PaRhGa2 (Cmcm) was studied in DFT-r2SCAN, where its volume equals 18 Å³ per atom.
Within DFT-r2SCAN, AgScO (P4/nmm) is found to have a volume of 16 Å³ per atom.